{"compound": "bare Ge(100) in the p(2×2) buckled-dimer reconstruction", "system": "O atom (bonded to C) of intact adsorbed CO, 0.78 nm⁻² coverage", "method": "PBEsol ΔSCF on r2SCAN+rVV10 geometries", "remark": "less sure, as electrons probably drifted into a level that the hole pulls down", "O 1s BE (vs. E_vac of the adsorbate-free surface, one-point calibration to experiment) [eV]": 538.14}
{"compound": "(101) face of alpha-cristobalite SiO2 carrying 4.9 hydroxyls per square nanometre as single silanols", "system": "surface O atom (bonded to H and Si, and to V of the adsorbate; level with the adsorbate-free surface's top heavy atom) beside the adsorbed product of the step O-VO(OiPr)2* + H → O-VO(OiPr)* + iPrOH (earlier: VO(OiPr)3 binds at O-H and loses OiPr as iPrOH), 0.61 nm⁻² coverage", "method": "r2SCAN ΔSCF on r2SCAN+rVV10 geometries", "remark": "its lab check passed, but had no case like this; the product may have lower forms", "O 1s BE (vs. E_vac of the adsorbate-free surface, one-point calibration to experiment) [eV]": 539.72, "O 1s core-level shift with respect to the substrate line [eV]": 1.75, "O 1s core-level shift excluding final-state screening, relative to the same line of the substrate [eV]": 1.56, "core-hole screening contribution to the O 1s BE shift relative to the substrate signal [eV]": 0.19}
{"compound": "fluorinated anatase TiO2 (101) with 5.2 terminal F per nm² plus 5.2 bridging F per nm²", "system": "O atom (bonded to C, and to Ti of the surface) of intact adsorbed HCOOH, 0.86 nm⁻² coverage", "method": "r2SCAN ΔSCF on r2SCAN+rVV10 geometries", "remark": "its lab check passed, but had no case like this", "O 1s BE (vs. E_vac of the adsorbate-free surface, one-point calibration to experiment) [eV]": 539.41, "O 1s core-level shift with respect to the substrate line [eV]": 2.07, "O 1s core-level shift excluding final-state screening, relative to the same line of the substrate [eV]": 0.27, "core-hole screening contribution to the O 1s BE shift relative to the substrate signal [eV]": 1.80}
{"compound": "bare bixbyite Y2O3(111)", "system": "O atom (in C5H7O2; bonded to C, and to Y of the surface) of reacted acetylacetone (enol) (split into C5H7O2 (on Y) and H (on O)), coverage 0.52 per nm²", "method": "HSE06 ΔSCF on r2SCAN+rVV10 geometries", "remark": "its lab check passed, but had no case like this; other products may be lower", "O 1s BE (vs. E_vac of the adsorbate-free surface, one-point calibration to experiment) [eV]": 536.57, "O 1s core-level shift with respect to the substrate line [eV]": 2.82}
{"compound": "clean Cu(111)", "system": "O atom (bonded to H and Si, and to Cu of the surface) of intact adsorbed SiMe3(OH), 1.14 nm⁻² coverage", "method": "r2SCAN ΔSCF on r2SCAN+rVV10 geometries", "remark": "its lab check passed, but had no case like this", "EB(O 1s) (EF = 0, calibrated to one experimental line) [eV]": 532.40}
{"compound": "CH3-terminated Si(111) (one CH3 per surface Si atom)", "system": "O atom (in HO2Ru; bonded to Ru, and to 2 Si of the surface) of reacted RuO4 (split into HORu (with H from the slab, on C) and 3 × O (on Si)), 0.87 nm⁻² coverage", "method": "PBEsol ΔSCF on r2SCAN+rVV10 geometries", "remark": "its lab check passed, but had no case like this; other products may be lower", "O 1s BE (vs. E_vac of the adsorbate-free surface, one-point calibration to experiment) [eV]": 535.88}
{"compound": "clean Ir(111)", "system": "O atom (bonded to 3 Ir of the surface) of the adsorbed product of the step OH* → O* + H* (earlier: OH is adsorbed alone), 0.98 nm⁻² coverage", "method": "r2SCAN ΔSCF on r2SCAN+rVV10 geometries", "remark": "the product may have lower forms", "EB(O 1s) (EF = 0, calibrated to one experimental line) [eV]": 530.12}
{"compound": "fluorinated wurtzite ZnO(10-10), with 11.9 F per nm²", "system": "surface O atom (bonded to 3 Zn; 2.7 Å below the adsorbate-free surface's top heavy atom) beside intact adsorbed EtSH, coverage 0.75 per nm²", "method": "HSE06 ΔSCF on r2SCAN+rVV10 geometries", "remark": "its lab check passed, but had no case like this; the surface is metastable, as it has a lower form; a bond of the surface opens", "O 1s BE (vs. E_vac of the adsorbate-free surface, one-point calibration to experiment) [eV]": 536.58, "O 1s core-level shift with respect to the substrate line [eV]": -0.66}
{"compound": "hydroxylated monoclinic HfO2 (-111) facet with 2.3 terminal OH and 2.3 μ-OH groups per nm²", "system": "surface O atom (bonded to 2 Hf, and to C of the adsorbate; 0.9 Å below the adsorbate-free surface's top heavy atom) beside intact adsorbed CF2, 0.76 nm⁻² coverage", "method": "HSE06 ΔSCF on r2SCAN+rVV10 geometries", "remark": "its lab check passed, but had no case like this; at best metastable, as a reacted form is lower; a bond of the surface opens", "O 1s BE (vs. E_vac of the adsorbate-free surface, one-point calibration to experiment) [eV]": 536.88, "O 1s core-level shift with respect to the substrate line [eV]": 1.68}
{"compound": "bare β-Ga2O3(010)", "system": "surface O atom (bonded to 3 Ga; level with the adsorbate-free surface's top heavy atom) beside reacted Si2Cl6 (split into Cl4Si2 (on O) and 2 × Cl (on Ga)), coverage 0.73 per nm²", "method": "HSE06 ΔSCF on r2SCAN+rVV10 geometries", "remark": "its lab check passed, but had no case like this; the surface is metastable, as it has a lower form; other products may be lower", "O 1s BE (vs. E_vac of the adsorbate-free surface, one-point calibration to experiment) [eV]": 536.43, "O 1s core-level shift with respect to the substrate line [eV]": 0.14}
{"compound": "hydroxylated monoclinic ZrO2(001), with 7.5 bridging OH per nm²", "system": "surface O atom (bonded to 2 Zr, and to Al of the adsorbate; 0.6 Å below the adsorbate-free surface's top heavy atom) beside the adsorbed product of the step O-H* + AlCl3 → O-AlCl2* + HCl, coverage 0.93 per nm²", "method": "r2SCAN ΔSCF on r2SCAN+rVV10 geometries", "remark": "its lab check passed, but had no case like this; the product may have lower forms", "O 1s BE (vs. E_vac of the adsorbate-free surface, one-point calibration to experiment) [eV]": 535.07, "O 1s core-level shift with respect to the substrate line [eV]": 0.05, "O 1s core-level shift excluding final-state screening, relative to the same line of the substrate [eV]": -0.40, "core-hole screening contribution to the O 1s BE shift relative to the substrate signal [eV]": 0.45}
{"compound": "hydroxylated MgO(111), with 13.1 bridging OH per nm²", "system": "surface O atom (bonded to H and 3 Mg, and to Ti of the adsorbate; 0.2 Å above the adsorbate-free surface's top heavy atom; one of 2 alike) beside the adsorbed product of the step O-H* + TiCl4 → O-TiCl3* + HCl, coverage 1.09 per nm²", "method": "HSE06 ΔSCF on r2SCAN+rVV10 geometries", "remark": "its lab check passed, but had no case like this; the product may have lower forms", "O 1s BE (vs. E_vac of the adsorbate-free surface, one-point calibration to experiment) [eV]": 534.36, "O 1s core-level shift with respect to the substrate line [eV]": 2.28}
{"compound": "amorphous Si3N4 terminated with 4.3 F and 4.3 NH per nm²", "system": "O atom (bonded to 2 Si of the surface) of adsorbed atomic O, 0.86 nm⁻² coverage", "method": "PBEsol ΔSCF on r2SCAN+rVV10 geometries", "remark": "its lab check passed, but had no case like this; one small patch, and a learned potential made the glass; the surface is metastable, as it has a lower form; a bond of the surface opens", "O 1s BE (vs. E_vac of the adsorbate-free surface, one-point calibration to experiment) [eV]": 537.29}
{"compound": "hydroxyl-covered (0001) face of alpha-Al2O3 bearing 15.3 bridged OH groups per square nanometre", "system": "surface O atom (bonded to H and 2 Al, and to Al of the adsorbate; donating 2 H bonds to O; 0.1 Å above the adsorbate-free surface's top heavy atom) beside intact adsorbed AlH3(NMe3), 0.73 nm⁻² coverage", "method": "PBEsol ΔSCF on r2SCAN+rVV10 geometries", "remark": "its lab check passed, but had no case like this", "O 1s BE (vs. E_vac of the adsorbate-free surface, one-point calibration to experiment) [eV]": 536.16, "O 1s core-level shift with respect to the substrate line [eV]": 1.82}
{"compound": "hydroxyl-terminated hexagonal La2O3(0001) with a surface OH density of 10.0 nm⁻²", "system": "surface O atom (bonded to H and 2 La, and to C of the adsorbate; 0.3 Å above the adsorbate-free surface's top heavy atom) beside intact adsorbed acetic acid, 0.83 nm⁻² coverage", "method": "PBEsol ΔSCF on r2SCAN+rVV10 geometries", "remark": "its lab check passed, but had no case like this; one of several forms of this termination; the surface is metastable, as it has a lower form; at best metastable, as a reacted form is lower; a bond of the surface opens; a little less sure, as it converged slowly", "O 1s BE (vs. E_vac of the adsorbate-free surface, one-point calibration to experiment) [eV]": 536.08}
{"compound": "amorphous HfO2 between TiN(001) electrodes", "system": "added O atom (bonded to 2 Hf at 1.95 to 2.03 Å and 1 Ti at 2.01 Å; 1.9 Å into the amorphous HfO2 from the electrode's outer plane) at interstitial O (1.9 Å into the amorphous HfO2 from the electrode's outer plane) in a stack", "method": "PBEsol ΔSCF on r2SCAN geometries", "remark": "atoms' shifts narrowly missed their lab check; one small model of the interface; the stack has a lower, rebuilt form; includes a wider rearrangement of the stack; atoms move off their sites; the oxide's binding energies are probably too high", "O 1s core-electron binding energy (CEBE) from the Fermi level, with one-line calibration to experiment [eV]": 530.86}
{"compound": "hydroxylated bixbyite In2O3(111) surface with 3.4 bridging OH groups per nm²", "system": "surface O atom (bonded to 2 H and In; donating 2 H bonds to O; 0.9 Å above the adsorbate-free surface's top heavy atom) beside reacted HCOOH (split into CHO2 (on In) and H (on O)), 0.56 nm⁻² coverage", "method": "HSE06 ΔSCF on r2SCAN+rVV10 geometries", "remark": "other products may be lower", "O 1s BE (vs. E_vac of the adsorbate-free surface, one-point calibration to experiment) [eV]": 537.76, "O 1s core-level shift with respect to the substrate line [eV]": 3.93}
{"compound": "a-Ta2O5 with OH coverage of 4.7 nm⁻²", "system": "surface O atom (bonded to 2 Ta, and to Ta of the adsorbate; 1.8 Å below the adsorbate-free surface's top heavy atom) beside the adsorbed product of the step O-H* + Ta(NMe2)5 → O-Ta(NMe2)4* + HNMe2, 0.79 nm⁻² coverage", "method": "PBEsol ΔSCF on r2SCAN+rVV10 geometries", "remark": "its lab check passed, but had no case like this; one small patch, and a learned potential made the glass; the surface is metastable, as it has a lower form; the product may have lower forms", "O 1s BE (vs. E_vac of the adsorbate-free surface, one-point calibration to experiment) [eV]": 535.30, "O 1s core-level shift with respect to the substrate line [eV]": -0.04}
{"compound": "4H-SiC (11-20), clean", "system": "O atom (bonded to H and C) of intact adsorbed acetic acid, 0.93 nm⁻² coverage", "method": "r2SCAN ΔSCF on r2SCAN+rVV10 geometries", "remark": "at best metastable, as a reacted form is lower", "O 1s BE (vs. E_vac of the adsorbate-free surface, one-point calibration to experiment) [eV]": 537.88}
{"compound": "bare θ-TaN(0001), ending in Ta", "system": "O atom (bonded to 3 Ta of the surface; one of 2 alike) of reacted MoO2Cl2 (split into ClMo (on Ta), 2 × O (on Ta) and Cl (on Ta)), coverage 1.12 per nm²", "method": "r2SCAN ΔSCF on r2SCAN+rVV10 geometries", "remark": "its lab check passed, but had no case like this; the surface is metastable, as it has a lower form; other products may be lower", "EB(O 1s) (EF = 0, calibrated to one experimental line) [eV]": 530.38}
{"compound": "TiN(111)/orthorhombic Hf0.5Zr0.5O2/TiN(111) stack with 5.6 additional O atoms per nm²", "system": "O atom (bonded to 1 Si at 1.65 Å, 1 Zr at 2.11 Å and 1 Hf at 2.12 Å; bonded to the added Si; 3.8 Å into the orthorhombic Hf0.5Zr0.5O2 from the electrode's outer plane that the polarization points away from) at Si on Zr's site (3.2 Å into the orthorhombic Hf0.5Zr0.5O2 from the electrode's outer plane that the polarization points away from) in a stack", "method": "LAK ΔSCF on r2SCAN geometries", "remark": "atoms' shifts narrowly missed their lab check; one small model of the interface; the oxide has a head-to-head domain wall; the oxide's binding energies are probably too high", "O 1s core-electron binding energy (CEBE) from the Fermi level, with one-line calibration to experiment [eV]": 532.28}